Calculated properties

crystal & system & method & remark & result \\
\hline
amorphous In2O3 & O atom (neighbours In at 2.21 Å (which has 6 O), In at 2.28 Å (6 O), In at 2.30 Å (5 O), In at 2.32 Å (4 O); 2.46 Å from the defect) at an O vacancy with one H 3.3 Å away (charge 0; as H on metal; the missing O was bonded to 3 In; the metals nearest to the vacant site are In at 1.6 Å, In at 2.1 Å, In at 2.4 Å, In at 3.1 Å and In at 3.8 Å) & HSE06 on r2SCAN geometries & a learned potential made the glass; this form is never the stable one in HSE06 & s-channel spin population in the atom's projector augmented-wave sphere 0.005 electrons; p-orbital spin population in the atom's PAW sphere 0.056 electrons \\
Ga$_2$O$_3$ with an amorphous structure & Ga atom (neighbours O at 1.82, 1.83, 1.87 and 1.88 Å; nearest metal Ga at 2.99 Å; 4.13 Å from the defect) at an O vacancy with one H 3.0 Å away (charge 0; as H on metal; the missing O was bonded to 3 Ga; the metals nearest to the vacant site are Ga at 1.2 Å, Ga at 1.8 Å, Ga at 2.5 Å, Ga at 3.1 Å and Ga at 3.2 Å) & LAK on r2SCAN geometries & a learned potential made the glass; this form is never the stable one in HSE06 & s-channel spin population in the atom's projector augmented-wave sphere 0.002 electrons; p-orbital spin population in the atom's PAW sphere 0.002 electrons; local d spin magnetization in the PAW sphere 0.001 electrons \\
amorphous In-Ga-O with In:Ga = 1:2 & O atom (neighbours Ga at 1.84 Å (which has 4 O), In at 2.10 Å (5 O), In at 2.12 Å (6 O); 3.93 Å from the defect) at an O vacancy holding one H (charge 0; as H on metal; the missing O was bonded to 1 In and 2 Ga; nearest metals Ga at 1.7 Å, Ga at 1.9 Å, Ga at 3.0 Å, Ga at 3.2 Å and In at 3.3 Å) & HSE06 on r2SCAN geometries & a learned potential made the glass; it may ionize in a larger cell; this form is never the stable one in HSE06 & s-channel spin population in the atom's projector augmented-wave sphere 0.007 electrons; p-orbital spin population in the atom's PAW sphere 0.040 electrons \\
amorphous In-Ga-Zn oxide (In:Ga:Zn = 1:1:4) & In atom (neighbours O at 2.10, 2.11, 2.12, 2.15 and 2.23 Å; nearest metal Zn at 2.98 Å; 4.83 Å from the defect) at an O vacancy holding one H (charge 0; as H on metal; the missing O was bonded to 1 Ga and 2 Zn; nearest metals Zn at 1.7 Å, Ga at 1.8 Å, Zn at 2.1 Å, Zn at 3.1 Å and Zn at 3.2 Å) & DFT-r2SCAN & a learned potential made the glass; it may ionize in a larger cell; this form is never the stable one in HSE06 & s-channel spin population in the atom's projector augmented-wave sphere 0.005 electrons; p-orbital spin population in the atom's PAW sphere 0.002 electrons; local d spin magnetization in the PAW sphere 0.001 electrons \\
amorphous In-Zn-O with In:Zn = 1:1 & In atom (neighbours O at 2.12, 2.13, 2.18, 2.25, 2.35 and 2.46 Å; nearest metal Zn at 3.00 Å; 5.98 Å from the defect) at an O vacancy holding one H (charge 0; as H on metal; the missing O was bonded to 2 In and 1 Zn; nearest metals Zn at 1.9 Å, In at 2.1 Å, In at 2.9 Å, In at 3.2 Å and In at 3.4 Å) & HSE06 on r2SCAN geometries & a learned potential made the glass; it may ionize in a larger cell; this form is never the stable one in HSE06 & s-channel spin population in the atom's projector augmented-wave sphere 0.003 electrons; p-orbital spin population in the atom's PAW sphere 0.000 electrons; local d spin magnetization in the PAW sphere 0.000 electrons \\
amorphous InGaZnO4 of low density (5.53 g/cm³) & H atom (neighbours Zn at 1.64 Å (which has 2 O), In at 2.01 Å (4 O); nearest O at 2.74 and 2.80 Å) at an O vacancy holding one H (charge 0; as H on metal; the missing O was bonded to 1 In and 2 Zn; nearest metals Zn at 1.5 Å, Zn at 2.2 Å, In at 2.3 Å, Ga at 3.0 Å and Zn at 3.4 Å) & HSE06 on r2SCAN geometries & a learned potential made the glass; it may ionize in a larger cell; this form is never the stable one in HSE06 & s-channel spin population in the atom's projector augmented-wave sphere 0.033 electrons \\
amorphous oxide with a metal composition of In:Ga:Zn = 2:1:2 & Zn atom (neighbours O at 1.85, 1.92 and 1.96 Å; nearest metal Zn at 2.73 Å; 2.33 Å from the defect) at an O vacancy holding one H (charge 0; as H on metal; the missing O was bonded to 1 In and 3 Zn; nearest metals Zn at 1.8 Å, Zn at 2.3 Å, Zn at 2.3 Å, In at 3.1 Å and Zn at 3.6 Å) & LAK on r2SCAN geometries & a learned potential made the glass; this form is never the stable one in HSE06 & s-channel spin population in the atom's projector augmented-wave sphere 0.007 electrons; p-orbital spin population in the atom's PAW sphere 0.016 electrons; local d spin magnetization in the PAW sphere 0.015 electrons \\
amorphous oxide with a metal composition of In:Ga:Zn = 1:3:6 & O atom (neighbours Ga at 1.87 Å (which has 3 O), Zn at 1.88 Å (3 O), Zn at 2.10 Å (4 O), Zn at 2.23 Å (4 O); 4.03 Å from the defect) at an O vacancy holding one H (charge 0; as H on metal; the missing O was bonded to 2 Ga and 2 Zn; nearest metals Zn at 2.0 Å, Zn at 2.1 Å, Ga at 2.1 Å, Ga at 2.3 Å and Zn at 3.1 Å) & DFT-r2SCAN & a learned potential made the glass; this form is never the stable one in HSE06 & s-channel spin population in the atom's projector augmented-wave sphere 0.004 electrons; p-orbital spin population in the atom's PAW sphere 0.065 electrons \\
amorphous Ga-Zn-O with Ga:Zn = 1:1 & H atom (neighbours Ga at 1.60 Å (which has 3 O), Ga at 2.02 Å (3 O); nearest O at 2.60 and 2.70 Å) at an O vacancy holding one H (charge 0; as H on metal; the missing O was bonded to 2 Ga and 2 Zn; nearest metals Ga at 1.7 Å, Ga at 1.9 Å, Zn at 2.2 Å, Zn at 2.4 Å and Zn at 3.5 Å) & HSE06 on r2SCAN geometries & a learned potential made the glass; this form is never the stable one in HSE06 & s-channel spin population in the atom's projector augmented-wave sphere 0.017 electrons \\
amorphous oxide with a metal composition of In:Ga:Zn = 10:1:1 & H atom (neighbours Ga at 1.56 Å (which has 3 O); nearest O at 2.81 and 2.85 Å) at an O vacancy holding one H (charge 0; as H on metal; the missing O was bonded to 2 In and 1 Ga; nearest metals In at 2.1 Å, Ga at 2.2 Å, In at 2.4 Å, Zn at 3.8 Å and In at 3.9 Å) & HSE06 on r2SCAN geometries & a learned potential made the glass; it may ionize in a larger cell; this form is never the stable one in HSE06 & s-channel spin population in the atom's projector augmented-wave sphere 0.012 electrons \\
amorphous oxide with a metal composition of In:Ga:Zn = 1:2:1 & In atom (neighbours O at 2.05, 2.07, 2.07 and 2.14 Å; nearest metal Zn at 3.00 Å; 3.61 Å from the defect) at an O vacancy holding one H (charge 0; as H on metal; the missing O was bonded to 1 In and 2 Ga; nearest metals Ga at 1.8 Å, Ga at 2.3 Å, Ga at 3.1 Å, In at 3.4 Å and Ga at 3.5 Å) & DFT-r2SCAN & a learned potential made the glass; this form is never the stable one in HSE06 & s-channel spin population in the atom's projector augmented-wave sphere 0.001 electrons; p-orbital spin population in the atom's PAW sphere 0.000 electrons; local d spin magnetization in the PAW sphere 0.000 electrons \\
amorphous oxide with a metal composition of In:Ga:Zn = 2:1:3 & H atom (neighbours Zn at 1.66 Å (which has 2 O), In at 1.79 Å (5 O); nearest O at 2.62 and 2.64 Å) at an O vacancy with one H 3.0 Å away (charge 0; as H on metal; the missing O was bonded to 2 In and 2 Zn; the metals nearest to the vacant site are In at 1.8 Å, Zn at 2.1 Å, Zn at 2.1 Å, Zn at 2.5 Å and Zn at 3.4 Å) & HSE06 on r2SCAN geometries & a learned potential made the glass; the structure isn't a minimum in HSE06; this form is never the stable one in HSE06 & s-channel spin population in the atom's projector augmented-wave sphere 0.005 electrons \\